Calculated properties

C vacancy near the 4H-SiC/nitrided SiO2 interface, polar faces, 0.8 Å into the 4H-SiC from interface 2, the C face, (000-1), of 4H-SiC against nitrided SiO2, at a site bonded to 1 O + 3 Si | TASK (remark: one site in one model; a metastable level in HSE06; the same calculation in HSE06 missed its lab check) | defect level (+1/0) above EV of 4H-SiC: 0.50 eV
amorphous multicomponent oxide with In, Ga and Zn cations in a mole ratio of 3:2:1, In atom (neighbours O at 2.14, 2.18, 2.20, 2.21, 2.27 and 2.27 Å; nearest metal Ga at 2.99 Å), defect-free, quenched sample 7 | r2SCAN meta-GGA (remark: not checked against measurements; a learned potential made the glass) | In 1s BE shift (initial state only) vs. mean In BE of the defect-free film: -0.24 eV
gaseous Sr(O2CH), name: (formato)strontium | binary-encounter-Bethe (BEB) theory on G0W0 levels//ωB97X-D3(BJ) (remark: this method missed its lab check) | maximum total electron-impact ionization cross section: 9.68 Å²
monoclinic ZrO2, defect pair of an oxygen-site vacancy and scandium incorporated on the zirconium sublattice, charge 0, spin 1/2, on the O site with 3 Zr at a mean 2.09 Å, about C1 symmetry, nucleus: Zr with 6 O at 2.04 to 2.26 Å, with the most spin | r2SCAN on HSE06 geometries | net spin within the atom's Voronoi cell: 0.312 electrons
bare Pd(100) surface, recoil ejection of Pd from the surface, kick along the outward normal to the Pd atom, which has 8 Pd-Pd bonds to the surface and is outermost, 1.21 nm² cell at 0 K, one trajectory after a recoil of 5.426 eV | r2SCAN molecular dynamics | rise in potential energy 16.84 fs into the simulation: 0.44 eV | rise in potential energy 35.42 fs into the simulation: 1.20 eV | rise in potential energy 52.36 fs into the simulation: 1.90 eV | rise in potential energy 75.34 fs into the simulation: 2.80 eV | rise in potential energy 102.78 fs into the simulation: 3.63 eV | rise in potential energy 130.54 fs into the simulation: 4.18 eV
Al3Zr4 (No. 191), randomly located zirconium vacancy defects (V_Zr), 6.2 per 100 lattice sites, or 11% of the Zr sites, begun with parallel moments | DFT (PBEsol) (remark: many defects may have changed form on relaxing; relaxed without spin) | rough proportion of the projected density of states (PDOS) at the Fermi energy due to zirconium: 95 % | rough proportion of the projected density of states (PDOS) at the Fermi energy due to aluminum: 5 %
OH adsorbed on a (321) molybdenum surface already carrying 1.8 acetylacetonate groups per square nanometer, 1.67 nm² cell, acac: acetylacetonate | RPBE//rev-vdW-DF2 (remark: the same calculation in rev-vdW-DF2 missed its lab check on clean surfaces; the layer has a lower arrangement that the search missed) | E_form using H2O gas and H2 gas as references: -1.30 eV
bilayer of a-HfO2 on top of a-In3GaZn2O8, O atom (bonded to 1 H at 0.96 Å and 3 Hf at 2.12 to 2.73 Å; bonded to the added H; 1.6 Å into the amorphous HfO2 from the interface) at interstitial H (charge +1; 0.7 Å into the amorphous HfO2 from the interface) in a stack | PBEsol ΔSCF on HSE06 geometries (remark: atoms' shifts narrowly missed their lab check; one small model of the interface) | O 1s BE shift (reference: mean peak position inside the amorphous HfO2, defect absent): 2.13 eV | O 1s core-level shift in the initial-state approximation, relative to the average for atoms inside the amorphous HfO2 in the absence of the defect: 1.39 eV | total minus initial-state O 1s BE shift, both measured from the mean line inside the amorphous HfO2 with the defect absent: 0.74 eV
bare Si(100), with buckled dimers (p(2×2)), one impact of a neutral 25 eV Ne atom, incident along the normal, aimed at a point 0.1 Å from the highest Si atom, on a line that passes 0.10 Å from Si at the top and 1.82 Å from Si 1.4 Å below the top, slab at 0 K | r2SCAN molecular dynamics (remark: the slab is thin for this impact; one trajectory, not a mean) | kinetic energy of all atoms neither sputtered nor reflected at the end of the run (528 fs): 4.22 eV | ΔE_pot at end of run (528 fs): 10.20 eV | energy lost to the surrounding solid (modeled as damping) by the end of the simulation at 528 fs: 9.59 eV
fluorinated α-Al2O3(0001), with 15.3 bridging F per nm², then modified (O replaced by 2 F: 1.5 per nm²), recoil ejection of AlF2 from the surface, kick along the outward normal to the group AlF2 as a whole, which has 3 Al-F bonds to the surface and whose Al lies 1.10 Å below the highest atom, 1.37 nm² cell at 0 K | RPBE on r2SCAN geometries (remark: not checked against measurements) | energy cost of removing a neutral AlF2 group with both fragment and surface held rigid: 7.17 eV
F-terminated bixbyite In2O3(111) (3.4 F nm⁻²), ligand transfer F* + SiHCl(CH3)2 → Cl* + SiHF(CH3)2, which hands Cl to a top In atom (originally bonded to 3 O and 3 F), 1.78 nm² cell | transition-state theory on rev-vdW-DF2//r2SCAN+rVV10 (remark: r2SCAN+rVV10 missed its lab check on barriers; the reagent may bind far more strongly at the surface's O) | common logarithm of the elementary-step rate constant in s⁻¹ at 150 °C, referenced to the adsorbed state: 2.6 | common logarithm of the elementary-step rate constant in s⁻¹ at 250 °C, referenced to the adsorbed state: 4.4 | common logarithm of the elementary-step rate constant in s⁻¹ at 350 °C, referenced to the adsorbed state: 5.6
β-Si3N4(0001) covered with NH2 (6.0 nm⁻²) and NH (6.0 nm⁻²), band of the scissor of NH2 bonded to Hf (one mode per cell) at the reacting site before the step N-Hf(NH2)(NEtMe)2* + NH3 → N-Hf(NH2)2(NEtMe)* + HNEtMe (earlier: Hf(NEtMe)4 binds at N-H and loses NEtMe as HNEtMe, then NH3 replaces the grafted group's NEtMe with NH2, releasing HNEtMe), 1.5 nm² cell | DFT (PBEsol) (remark: not checked against measurements) | IR intensity per cell with the field normal to the surface: 4.2 km/mol
amorphous In-Ga oxide (In:Ga = 2:1), O atom (bonded to 1 In and 2 Ga; 2.78 Å from the defect) at an O vacancy holding two H (charge +2; as one H on metal and a hydroxyl; the missing O was bonded to 2 In and 2 Ga; nearest metals Ga at 1.9 Å, In at 2.2 Å, In at 2.3 Å, Ga at 3.3 Å and Ga at 3.5 Å) | HSE06 on r2SCAN geometries (remark: such values missed their lab check; a learned potential made the glass) | oxygen-17 quadrupolar coupling C_Q: 5.39 MHz
alpha-GaN, defect pair of a nitrogen-site vacancy and scandium incorporated on the gallium sublattice, charge -1, spin 1, about Cs symmetry, nucleus: N with 4 Ga at 1.92 to 2.00 Å, 3.64 Å from the atom with the most spin, mean of 4 alike | HSE06 hybrid DFT (remark: the ground state is unsure) | ¹⁴N principal hyperfine coupling constant (smallest in magnitude): 15.0 MHz | ¹⁴N principal hyperfine coupling constant (middle by magnitude): 15.1 MHz | ¹⁴N HFC tensor principal value of greatest magnitude: 19.8 MHz | core spin-polarisation contribution to the ¹⁴N Fermi contact term: -1.30 MHz
hydroxylated β-Ga2O3(010), with 5.8 terminal OH and 5.8 bridging OH per nm², reaction O-H* + Sn(OMe)4 → O-Sn(OMe)3* + MeOH (first ligand exchange), 1.37 nm² cell | rev-vdW-DF2//r2SCAN+rVV10 (remark: r2SCAN+rVV10 missed its lab check on barriers; a higher saddle may lie on the way; other bonds change too; the path ends above the lowest product, and the step's own rise may be far lower) | Ea,overall incl. desorption (largest energy increase from any state to a later one): 2.55 eV
amorphous multicomponent oxide with In, Ga and Zn cations in a mole ratio of 1:4:1, O atom (bonded to 3 Ga; to 2 Ga without the defect; 2.74 Å from the defect) at an O vacancy holding one H (charge +1; as H on metal; the missing O was bonded to 3 Ga; nearest metals Ga at 1.7 Å, Ga at 1.9 Å, Ga at 2.4 Å, Ga at 3.6 Å and Ga at 3.8 Å) | r2SCAN meta-GGA (remark: such values missed their lab check; a learned potential made the glass) | oxygen-17 quadrupolar coupling C_Q: 5.26 MHz | asymmetry parameter η of the electric field gradient tensor: 0.68
initially bare (110)-oriented rutile SnO2 after a surface uptake of 1.6 × 10¹⁴ HBr/cm², removal of one surface atom as H2O(g), 1.29 nm² cell | r2SCAN+rVV10 (remark: not checked against measurements; an upper bound; sensitive to the slab's thickness) | ΔE_removal at the most favorable site found, with any ligands drawn from the surface: 4.94 eV
polar o-phase (Pca21) ZrO2 (100) film with 6 layers of metal ions and vacuum on both sides, polar axis c, 1×2 cell, bare, doped with 2 Sc for Zr and 1 O vacancy per 51 Å² cell, dopants in the outermost cation layer | one-shot HSE06 on r2SCAN+rVV10 orbitals and geometries (remark: not checked against measurements; the doped film is only metastable; the k-mesh can miss a band edge) | ionisation energy at the face closer to the dopants: 8.08 eV | ionization energy I of the face farther from the dopants: 8.35 eV | electron affinity of the surface near the dopants: 2.85 eV | far-side electron affinity: 3.12 eV | calculated band gap (counting any surface states): 5.22 eV
bare Ru(0001) surface, band of the symmetric stretch of H bonded to Ru and Si (mixed with the antisymmetric stretch of H bonded to Ru and Si; 2 modes per cell) at the reacting site before the step SiH3* → SiH2* + H* (earlier: SiH4 dissociates at its bond to H), 1.0 nm² cell | r2SCAN+rVV10 (remark: other bonds also changed, which the equation doesn't show) | share of the assigned vibration in the band: 68 %
Langmuir–Hinshelwood step RuF5(a) + Al(a) → RuF4(a) + AlF(a) on the Al/Ru-terminated (110) face of RuAl | harmonic transition-state theory on rev-vdW-DF2 (remark: this method missed its lab check on barriers) | log10(kf/s⁻¹) at 200 °C, per site at unit coverages: 13.0 | log10(kf/s⁻¹) at 300 °C, per site at unit coverages: 13.1 | log10(kf/s⁻¹) at 400 °C, per site at unit coverages: 13.1 | log10 of the backward rate constant in site⁻¹ s⁻¹ at 300 °C and unit coverages: -5.4
dried amorphous SiO2, with strained, exposed Si and 1.4 free OH per nm², N atom (bonded to 2 C and Si, and to Si of the surface) of intact adsorbed SiH(NMe2)3, coverage 0.69 per nm² | PBEsol ΔSCF on r2SCAN+rVV10 geometries (remark: its lab check passed, but had no case like this; one small patch, and a learned potential made the glass; the surface is metastable, as it has a lower form; at best metastable, as a reacted form is lower) | BE(N 1s) relative to E_vac of the surface prior to adsorption (single-line experimental calibration): 406.27 eV
the intermediate in the aqueous cleavage of the Si-N bond of Si(NH2)2(OH)-N(SiH3)2 (a cluster model of silicon nitride) by OH⁻ with N(CH3)4⁺, 3 further explicit waters, etchant at 1 mol/L, its parts already together, associative path; at this point: adduct | ωB97M-V/SMD//B3LYP-D4 | WBI of the Si–N bond to the leaving group: 0.64 | q_IAO(central Si): 1.73 e | leaving-nitrogen IAO charge: -1.32 e
a-SiCN:H with 21 at.% H (modeled as Si46N32C26H28), reaction Si-H + H2 → Si-H + H2 of one molecule with one Si-H bond, at one 1.46 Å bond picked for a low product, with the attacked Si bonded to 1 H, 2 N and 1 C, and the leaving H to 1 Si | transition-state theory on r2SCAN+rVV10 (remark: not checked against measurements; the glass is a bond-switching model; other bonds change too; this glass's gap and easiest reactions may be those of defects; may be several orders of magnitude too high; no tunnelling or back reaction) | decadic logarithm of the rate coefficient in s⁻¹ for a molecule in the site neighbouring the bond at 25 °C: -32.6 | reaction rate per bond at 25 °C in equilibrium with a gas reservoir at 1 bar (log10 of the value in s⁻¹): -33.6
substrate-free HfO2 film 8 cation layers thick, cut parallel to the (100) plane of the tetragonal P42/nmc crystal, indexed on a 3.6 × 3.6 × 5.2 Å cell, with 4 H2O taken up on each face per 37 Å² cell | LDA on r2SCAN+rVV10 geometries (remark: not checked against measurements; it may have no barrier to the lower form; some molecules are loosely bound and turn easily; sensitive to the arrangement of H; only metastable) | abs(E_vac(top face) − E_vac(bottom face)): 0.05 eV
indium at the Σ5 (210)[001] symmetric tilt grain boundary in fcc rhodium, one solute atom per 0.81 nm² | r2SCAN meta-GGA (remark: only its sign was checked against measurements; the host has moments that may be an artifact) | Rice-Wang strengthening energy per solute atom (positive = strengthening, negative = embrittling), solute in its most stable site on either fracture surface: -0.95 eV | change in ideal work of separation per area, solute in its most stable free-surface site on either side: -0.19 J/m^2
LaAlO3 with an amorphous structure, reaction La-O + H2 → La-H + H-O of one molecule with one La-O bond, at one 2.22 Å bond picked for a low product, with the attacked La bonded to 6 O, and the leaving O to 3 La at angles of 118° and 127° to the bond, at the transition state | r2SCAN+rVV10 (remark: a learned potential made the glass; the attacked bond doesn't fully break) | atoms-in-molecules (AIM) charge on the La undergoing attack: 2.17 e | Bader charge of the leaving oxygen: -1.27 e | Bader charge of the molecule-derived attacking H: -0.42 e | net Bader charge on the transferring H: 0.30 e
gaseous Ir(C5Me5)(cod), name: (1,5-cyclooctadiene)(pentamethylcyclopentadienyl)iridium | G0W0@ωB97X-D3(BJ)//ωB97X-D3(BJ) (remark: not checked against measurements) | EB of occupied level 31 (numbered from the HOMO, degenerate levels grouped): 23.7 eV | EB of occupied level 32 (numbered from the HOMO, degenerate levels grouped): 24.3 eV | EB of occupied level 33 (numbered from the HOMO, degenerate levels grouped): 25.2 eV | EB of occupied level 34 (numbered from the HOMO, degenerate levels grouped): 27.0 eV
perovskite BaTiO3 with 2 Na for Ba and 2 Nb for Ti in 8 formula units, one quasi-random cell, stress-free, space group Cm, pseudocubic axes a ≤ b ≤ c, single domain at 0 K and fixed strain | DFT-LDA (remark: the same calculation in r2SCAN+rVV10 missed its lab check; the cell is polar, so this may be a frozen ferroelectric's response) | average static permittivity ⟨εs⟩: 112 | static relative permittivity along the a axis: 146 | εb(0): 146 | εc(0): 46.1
GeS2 with an amorphous structure, reaction Ge-S + H2 → Ge-H + H-S of one molecule with one Ge-S bond, at one 2.26 Å bond picked as typical, with the attacked Ge bonded to 4 S, and the leaving S to 2 Ge at an angle of 82° to the bond, before the molecule comes | r2SCAN+rVV10 (remark: a learned potential made the glass) | atoms-in-molecules (AIM) charge on the Ge undergoing attack: 1.39 e | Bader charge of the leaving sulfur: -0.71 e
gaseous InMe(Me-amd), name: (N,N'-dimethylacetamidinato)(methyl)indium | G0W0@ωB97X-D3(BJ)//ωB97X-D3(BJ) (remark: not checked against measurements) | EB of occupied level 1 (numbered from the HOMO, degenerate levels grouped): 6.7 eV | EB of occupied level 2 (numbered from the HOMO, degenerate levels grouped): 7.9 eV | EB of occupied level 3 (numbered from the HOMO, degenerate levels grouped): 9.0 eV | EB of occupied level 4 (numbered from the HOMO, degenerate levels grouped): 9.5 eV | EB of occupied level 5 (numbered from the HOMO, degenerate levels grouped): 10.4 eV | EB of occupied level 6 (numbered from the HOMO, degenerate levels grouped): 11.5 eV
Zr atom inserted into amorphous HfO2, mean over cells' lowest sites | DD-PBE0 on r2SCAN geometries (remark: not checked against measurements; a learned potential made the glass; charge or spin leaves the guest in some cells) | charge-state transition level (4+/3+) referenced to the VBM: 4.28 eV | charge-state transition level (1+/0) referenced to the VBM: 4.90 eV
Ni2Si (No. 62), Ni randomly substituted for Si, 12.0 per 100 lattice sites, or 36% of the Si sites, begun with parallel moments | DFT (PBEsol) (remark: a cell changed shape, which a film might not allow) | volumetric mass density: 8.31 g/cm3 | volume dilatation referred to a perfect lattice of as many sites (uncertain by no less than 0.5 percentage points): -1.5 %